{"formula": "amorphous Si3N4 surface with 4.3 NH2 nm⁻² and 4.3 NH nm⁻²", "case": "reaction Ru(PhEt)(Et-chd) → Ru(PhEt)* + Et-chd (Ru(PhEt)(Et-chd) = (1-ethyl-1,4-cyclohexadiene)(ethylbenzene)ruthenium) at a full inhibitor layer of acetic acid (bound by AcOH + NH2* → C2H3O2* + NH3; 4.3 per nm²), less one molecule per cell,, cell footprint 1.16 nm², gas pressure set to 10 Pa", "xc": "transition-state theory on optB88-vdW//r2SCAN+rVV10", "remark": "not checked against measurements; crowded by its periodic images; from a constrained structure, not a true saddle; its edge-sharing tetrahedra may be unusually reactive; one patch of a glass that a learned potential made; the slab has a lower form; with estimated vibrations", "Arrhenius activation energy referenced to the adsorbed state at 250 °C [eV]": 1.99, "common logarithm of the forward reaction rate coefficient (per second, from the adsorbed state) at 250 °C": -3.2}
{"formula": "bare (100) face of TiN", "case": "reaction [C6H6N]* + Ru(dmbd)(CO)3 → [C6H6N]Ru(dmbd)(CO)2* + CO (Ru(dmbd)(CO)3 = tricarbonyl(2,3-dimethylbutadiene)ruthenium) at a full inhibitor layer of aniline (bound by aniline → C6H6N* + ½ H2; 4.5 per nm²), less one molecule per cell,, cell footprint 1.78 nm², gas pressure set to 10 Pa", "xc": "transition-state theory on optB88-vdW//r2SCAN+rVV10", "remark": "not checked against measurements; an unconfirmed saddle; with estimated vibrations", "Arrhenius activation energy referenced to the adsorbed state at 250 °C [eV]": 2.28, "common logarithm of the forward reaction rate coefficient (per second, from the adsorbed state) at 250 °C": -8.9, "common logarithm of the rate coefficient for the reverse process (per second) at 250 °C": 3.5, "base-10 logarithm of the reactive sticking coefficient, 250 °C": -21.9}
{"formula": "OH-terminated amorphous HfO2 (6.7 OH nm⁻²)", "case": "reaction O-H* + HfCp2Me2 → O-Hf(C5H5)2Me* + CH4 (HfCp2Me2 = bis(cyclopentadienyl)dimethylhafnium) at a full inhibitor layer of acetic acid (bound by AcOH + OH* → C2H3O2* + H2O; 6.7 per nm²), less one molecule per cell,, cell footprint 1.19 nm², gas pressure set to 10 Pa", "xc": "transition-state theory on HSE06-D3(BJ)//r2SCAN+rVV10", "remark": "not checked against measurements; a surface atom is drawn up, over an unknown barrier; an unconfirmed saddle; one patch of a glass that a learned potential made; with estimated vibrations", "Arrhenius activation energy referenced to the adsorbed state at 250 °C [eV]": 1.49, "common logarithm of the forward reaction rate coefficient (per second, from the adsorbed state) at 250 °C": -2.8, "common logarithm of the rate coefficient for the reverse process (per second) at 250 °C": -11.0, "base-10 logarithm of the reactive sticking coefficient, 250 °C": -14.3}
{"formula": "OH-terminated amorphous Al2O3 (7.2 OH nm⁻²)", "case": "reaction O-H* + Mo(PhEt)2 → O-Mo(PhEt)(PhEt·H)* (Mo(PhEt)2 = bis(ethylbenzene)molybdenum) at a full inhibitor layer of (dimethylamino)trimethylsilane (bound by SiMe3(NMe2) + H* → SiC3H9* + C2H7N; 2.7 per nm²), cell footprint 1.11 nm², gas pressure set to 10 Pa", "xc": "transition-state theory on optB88-vdW//r2SCAN+rVV10", "remark": "not checked against measurements; a spectator ligand has slipped on or left its metal; crowded by its periodic images; one patch of a glass that a learned potential made; the slab has a lower form; with estimated vibrations", "Arrhenius activation energy referenced to the adsorbed state at 250 °C [eV]": 4.13, "common logarithm of the forward reaction rate coefficient (per second, from the adsorbed state) at 250 °C": -27.6, "log10 of the forward turnover frequency in s⁻¹ at 250 °C, neglecting the reverse reaction": -31.8}
{"formula": "clean (110) surface of molybdenum", "case": "reaction [C6H5N]H* + Mo(NMe2)4 → [C6H5N]Mo(NMe2)3* + HNMe2 (Mo(NMe2)4 = tetrakis(dimethylamido)molybdenum) at a full inhibitor layer of aniline (bound by aniline → C6H6N* + ½ H2; 2.6 per nm²), cell footprint 1.54 nm², gas pressure set to 10 Pa", "xc": "transition-state theory on optB88-vdW//r2SCAN+rVV10", "remark": "not checked against measurements; with estimated vibrations", "Arrhenius activation energy referenced to the adsorbed state at 250 °C [eV]": 1.58, "common logarithm of the forward reaction rate coefficient (per second, from the adsorbed state) at 250 °C": -5.8, "common logarithm of the rate coefficient for the reverse process (per second) at 250 °C": 1.6, "base-10 logarithm of the reactive sticking coefficient, 250 °C": -16.9}
{"formula": "OH-terminated amorphous SiO2 (4.1 OH nm⁻²)", "case": "reaction O-H* + Ru(acac)3 → O-Ru(acac)2* + Hacac (Ru(acac)3 = tris(acetylacetonato)ruthenium) at a full inhibitor layer of (dimethylamino)trimethylsilane (bound by SiMe3(NMe2) + H* → SiC3H9* + C2H7N; 2.8 per nm²), cell footprint 1.45 nm², gas pressure set to 10 Pa", "xc": "transition-state theory on HSE06-D3(BJ)//r2SCAN+rVV10", "remark": "not checked against measurements; crowded by its periodic images; from a constrained structure, not a true saddle; one patch of a glass that a learned potential made; the slab has a lower form; with estimated vibrations", "Arrhenius activation energy referenced to the adsorbed state at 250 °C [eV]": 4.03, "common logarithm of the forward reaction rate coefficient (per second, from the adsorbed state) at 250 °C": -28.4}
{"formula": "clean (0001) surface of ruthenium", "case": "reaction RuCp2 → C10H9Ru* + H* (by C-H scission; RuCp2 = bis(cyclopentadienyl)ruthenium), cell footprint 1.01 nm², gas pressure set to 10 Pa", "xc": "transition-state theory on r2SCAN+rVV10", "remark": "this method missed its lab check on sticking probabilities; a higher saddle may lie on the way; crowded by its periodic images; the adsorbed molecule has a nearly broken bond", "Arrhenius activation energy referenced to the adsorbed state at 250 °C [eV]": 0.51, "log10 of the frequency factor for reaction of the adsorbed molecule in s⁻¹ at 250 °C": 12.5, "common logarithm of the forward reaction rate coefficient (per second, from the adsorbed state) at 250 °C": 7.6}
{"formula": "clean (111) surface of copper", "case": "reaction RuO4 → RuO3* + O* at a full inhibitor layer of pyridine (bound by pyridine → C5H4N* + ½ H2; 4.7 per nm²), less one molecule per cell,, cell footprint 1.48 nm², gas pressure set to 10 Pa", "xc": "transition-state theory on r2SCAN+rVV10", "remark": "not checked against measurements; with estimated vibrations", "Arrhenius activation energy referenced to the adsorbed state at 250 °C [eV]": 0.39, "log10 of the frequency factor for reaction of the adsorbed molecule in s⁻¹ at 250 °C": 13.2, "common logarithm of the forward reaction rate coefficient (per second, from the adsorbed state) at 250 °C": 9.5, "common logarithm of the rate coefficient for the reverse process (per second) at 250 °C": 10.4, "log10 of the forward turnover frequency in s⁻¹ at 250 °C, neglecting the reverse reaction": 4.3}
{"formula": "clean (110) surface of tungsten", "case": "reaction C3H9Si* + H2O → C3H10OSi + H* at a full inhibitor layer of chlorotrimethylsilane (bound by SiMe3Cl → SiC3H9* + Cl*; 2.0 per nm²), cell footprint 1.48 nm², gas pressure set to 10 Pa", "xc": "transition-state theory on optB88-vdW//r2SCAN+rVV10", "remark": "r2SCAN+rVV10 missed its lab check on layers' densities and losses; a higher saddle may lie on the way; includes a rearrangement of the surface; with estimated vibrations", "Arrhenius activation energy referenced to the adsorbed state at 250 °C [eV]": 0.61, "common logarithm of the forward reaction rate coefficient (per second, from the adsorbed state) at 250 °C": 6.9}
{"formula": "clean (111) surface of platinum", "case": "reaction MoF6 → MoF5* + F*, cell footprint 1.07 nm², gas pressure set to 10 Pa", "xc": "transition-state theory on r2SCAN+rVV10", "remark": "this method missed its lab check on sticking probabilities; a higher saddle may lie on the way; a structure isn't fully relaxed; its electronic state is in doubt", "Arrhenius activation energy referenced to the adsorbed state at 250 °C [eV]": 0.87, "log10 of the frequency factor for reaction of the adsorbed molecule in s⁻¹ at 250 °C": 12.8, "common logarithm of the forward reaction rate coefficient (per second, from the adsorbed state) at 250 °C": 4.4, "log10 of the forward turnover frequency in s⁻¹ at 250 °C, neglecting the reverse reaction": -1.2}
{"formula": "adsorbate-free Si0.5Ge0.5(100) with p(2×2) dimer buckling", "case": "reaction Ge2H6 → GeH2(GeH3)* + H*, cell footprint 1.22 nm², gas pressure set to 10 Pa", "xc": "transition-state theory on optB88-vdW//r2SCAN+rVV10", "remark": "r2SCAN+rVV10 missed its lab check on sticking probabilities; a lower path may exist; one random arrangement of the alloy", "Arrhenius activation energy referenced to the adsorbed state at 250 °C [eV]": 0.24, "common logarithm of the forward reaction rate coefficient (per second, from the adsorbed state) at 250 °C": 9.3, "common logarithm of the rate coefficient for the reverse process (per second) at 250 °C": -1.7, "log10 of the forward turnover frequency in s⁻¹ at 250 °C, neglecting the reverse reaction": 3.3}
{"formula": "clean (0001) surface of cobalt", "case": "reaction MoO2Br2 → MoO2Br* + Br*, cell footprint 0.84 nm², gas pressure set to 10 Pa", "xc": "transition-state theory on r2SCAN+rVV10", "remark": "this method missed its lab check on sticking probabilities; the adsorbed molecule has a nearly broken bond", "Arrhenius activation energy referenced to the adsorbed state at 250 °C [eV]": 0.07, "log10 of the frequency factor for reaction of the adsorbed molecule in s⁻¹ at 250 °C": 11.9, "common logarithm of the forward reaction rate coefficient (per second, from the adsorbed state) at 250 °C": 11.2, "log10 of the forward turnover frequency in s⁻¹ at 250 °C, neglecting the reverse reaction": 4.1}
{"formula": "amorphous Ta2O5 with 4.7 OH per nm², carrying the product of Mo(CO)6 → Mo(CO)5* + CO", "case": "reaction Mo(CO)5* + H2 → Mo(CO)5(H2) (which leaves the surface), 1.27 nm² cell, gas at 10 Pa", "xc": "transition-state theory on optB88-vdW//r2SCAN+rVV10", "remark": "not checked against measurements; one patch of a glass that a learned potential made; the slab has a lower form", "Arrhenius activation energy referenced to the adsorbed state at 250 °C [eV]": 0.75, "common logarithm of the forward reaction rate coefficient (per second, from the adsorbed state) at 250 °C": 5.5, "common logarithm of the rate coefficient for the reverse process (per second) at 250 °C": 10.2, "Arrhenius activation energy of the gaseous product's desorption step, 250 °C [eV]": 0.70, "log10(k_des/s⁻¹) of the gaseous product at 250 °C": 11.4, "base-10 logarithm of the reactive sticking coefficient, 250 °C": -6.5}